DFT results

With DFT (r2SCAN), we obtain for a Ga atom (bonded to 4 O at 1.79 to 1.92 Å) in InGaZnO4 (amorphous, low density, 5.53 g/cm³) (quenched, defect-free, sample ID 6) (remark: such values missed their lab check; a learned potential made the glass) a quadrupole coupling C_Q of ⁷¹Ga of -23.5 MHz and a field-gradient asymmetry η of 0.52.